We ran LAK on ScAlCl6 in R3, no. 146 (remark: doubtful: it includes the strain energy of another functional's geometry) and found that its E_mix (ref. ScCl3 and AlCl3, both R-3) is 11.03 meV/atom.